{"formula": "cubic Mo₂TaTi", "sg": "#225", "xc": "GGA-PBEsol", "density of states within about 0.2 eV of the Fermi level [states/eV per atom]": 1.214, "mean Fermi velocity [10⁵ m/s]": 4.877}